formula & system & functional & remark & removal energy (at the easiest site found, with any ligands taken from the surface) [eV] \\
\hline
Ge(100) slab with H surface coverage of 12.5 atoms per square nanometre, built from the bare p(2×2) surface with buckled dimers & removal of one surface atom as GeH4(g), 1.28 nm² surface cell & RPBE//r2SCAN+rVV10 & not checked against measurements; a rebuilt layer, which a real surface needn't reach; an upper bound & 0.38 \\
hydroxylated monoclinic ZrO2(-111), with 4.5 bridging OH per nm², after adsorbing 6.0 HCl per nm² & removal of one surface atom as H2O(g), 1.33 nm² cell & r2SCAN+rVV10 & not checked against measurements; a rebuilt layer, which a real surface needn't reach; an upper bound & 1.27 \\
surface of amorphous Al$_{2}$O$_{3}$, initially clean, with HF adsorbed at an areal density of 14.4 nm⁻² & removal of one surface atom as H2O(g), 1.11 nm² surface cell & RPBE//r2SCAN+rVV10 & not checked against measurements; a rebuilt layer, which a real surface needn't reach; an upper bound; one patch of a glass that a learned potential made; the slab may be too thin & 0.22 \\
Ru(0001)-(2×2)-O (0.25 ML, hcp sites) after adsorption of 15.9 F/nm² & removal of one surface atom as RuF4(g), 1.01 nm² surface cell & r2SCAN+rVV10 & not checked against measurements; a rebuilt layer, which a real surface needn't reach; an upper bound & 1.92 \\
bixbyite-type In$_{2}$O$_{3}$(111) prehydroxylated with 3.4 OH/nm² in bridge sites, after uptake of 3.4 HF/nm² & removal of one surface atom as InF3(g), 1.78 nm² surface cell & HSE06//r2SCAN+rVV10 & not checked against measurements; a rebuilt layer, which a real surface needn't reach; an upper bound & 5.08 \\
initially bare NiAl(110), after adsorbing 13.0 Cl per nm² & removal of one surface atom as Ni(g), 0.92 nm² cell & rev-vdW-DF2//r2SCAN+rVV10 & not checked against measurements; a rebuilt layer, which a real surface needn't reach; an upper bound; r2SCAN+rVV10's magnetism here may be an artefact & 5.18 \\
4H-SiC(0001), with one OH on each top Si atom, after replacing 1.0 OH per nm² by F & removal of one surface atom as SiF(g), 0.98 nm² cell & HSE06//r2SCAN+rVV10 & not checked against measurements; an upper bound; on the hexagonally stacked one of this polytype's two terraces; the starting surface has a lower form & 9.56 \\
hydroxylated hexagonal La$_{2}$O$_{3}$(0001) (rearranged, surface OH) with 0.8 HF/nm² adsorbed & removal of one surface atom as H2O(g), 1.20 nm² surface cell & rev-vdW-DF2//r2SCAN+rVV10 & not checked against measurements; a rebuilt layer, which a real surface needn't reach; an upper bound & 1.30 \\
O/Pt(111) with 7.5 O atoms nm⁻² adsorbed on the originally clean surface & removal of one surface atom as PtO2(g), 0.80 nm² surface cell & rev-vdW-DF2//r2SCAN+rVV10 & not checked against measurements; a rebuilt layer, which a real surface needn't reach; an upper bound & 4.11 \\
rearranged form of amorphous SiO2 with free OH, after adsorbing 0.7 HCl per nm² & removal of one surface atom as H2O(g), 1.45 nm² cell & HSE06//r2SCAN+rVV10 & not checked against measurements; a rebuilt layer, which a real surface needn't reach; an upper bound; one patch of a glass that a learned potential made & 4.51 \\
TiN (100) surface, bare before adsorption, with 5.6 × 10¹⁴ H atoms/cm² adsorbed & removal of one surface atom as NH3(g), 0.71 nm² surface cell & rev-vdW-DF2//r2SCAN+rVV10 & not checked against measurements; a rebuilt layer, which a real surface needn't reach; an upper bound & 0.78 \\
GaN(10$\bar{1}$0) (initially clean) + 9.1 HF(ads) per nm² & removal of one surface atom as GaF3(g), 0.99 nm² surface cell & HSE06//r2SCAN+rVV10 & not checked against measurements; a rebuilt layer, which a real surface needn't reach; an upper bound & 2.77 \\
monolayer MoS2, after adsorbing 5.7 F per nm² & removal of one surface atom as S2F(g), 1.40 nm² cell & HSE06//r2SCAN+rVV10 & not checked against measurements; a rebuilt layer, which a real surface needn't reach; an upper bound & -0.48 \\
Si0.5Ge0.5(100)-(2×1), with one Cl on each dimer atom, after adsorbing 0.8 O per nm² & removal of one surface atom as GeO(g), 1.23 nm² cell & HSE06//r2SCAN+rVV10 & not checked against measurements; a rebuilt layer, which a real surface needn't reach; an upper bound; one random arrangement of the alloy & 5.38 \\
AlN(10-10), with one OH on each top Al and one H on each top N, after replacing 6.5 OH per nm² by Cl & removal of one surface atom as AlCl3(g), 0.93 nm² surface cell & r2SCAN+rVV10 & not checked against measurements; an upper bound; the starting surface has a lower form & 6.46 \\
reorganized amorphous Si$_{3}$N$_{4}$ surface with NH$_{2}$ and NH terminations after HF adsorption to a coverage of 0.9 nm⁻² & removal of one surface atom as NH3(g), 1.16 nm² surface cell & r2SCAN+rVV10 & not checked against measurements; a rebuilt layer, which a real surface needn't reach; an upper bound; one patch of a glass that a learned potential made & 3.35 \\
F/Mo(100) with 7.6 F atoms nm⁻² adsorbed on the originally clean surface & removal of one surface atom as MoF4(g), 0.79 nm² surface cell & RPBE//r2SCAN+rVV10 & not checked against measurements; an upper bound; r2SCAN+rVV10's magnetism here may be an artefact & 5.46 \\
Br/Cu(111) with 6.1 Br atoms nm⁻² adsorbed on the originally clean surface & removal of one surface atom as CuBr(g), 0.66 nm² surface cell & rev-vdW-DF2//r2SCAN+rVV10 & not checked against measurements; an upper bound & 3.93 \\
RuAl (110) surface, bare before adsorption, with 4.0 × 10¹⁴ O atoms/cm² adsorbed & removal of one surface atom as Ru(g), 1.00 nm² surface cell & RPBE//r2SCAN+rVV10 & not checked against measurements; an upper bound; r2SCAN+rVV10's magnetism here may be an artefact; this coverage is unstable against its neighbours, or a lower structure was missed & 6.23 \\
Si(100) slab with Cl surface coverage of 13.5 atoms per square nanometre, built from the bare p(2×2) surface with buckled dimers & removal of one surface atom as SiCl2(g), 1.18 nm² surface cell & RPBE//r2SCAN+rVV10 & not checked against measurements; a rebuilt layer, which a real surface needn't reach; an upper bound & 0.87 \\
surface of amorphous HfO$_{2}$, initially clean, with HF adsorbed at an areal density of 2.5 nm⁻² & removal of one surface atom as H2O(g), 1.20 nm² surface cell & r2SCAN+rVV10 & not checked against measurements; a rebuilt layer, which a real surface needn't reach; an upper bound; one patch of a glass that a learned potential made & 2.36 \\
initially bare anatase TiO2(101), after replacing 3.4 O per nm² by 2 F each & removal of one surface atom as TiF4(g), 1.16 nm² cell & rev-vdW-DF2//r2SCAN+rVV10 & not checked against measurements; an upper bound & 2.87 \\
InP (110) surface, bare before adsorption, with 5.4 × 10¹⁴ H atoms/cm² adsorbed & removal of one surface atom as PH3(g), 1.47 nm² surface cell & HSE06//r2SCAN+rVV10 & not checked against measurements; an upper bound & 1.32 \\
initially bare Al(110), after adsorbing 4.4 N per nm² & removal of one surface atom as Al(g), 0.90 nm² cell & RPBE//r2SCAN+rVV10 & not checked against measurements; a rebuilt layer, which a real surface needn't reach; an upper bound & 3.30 \\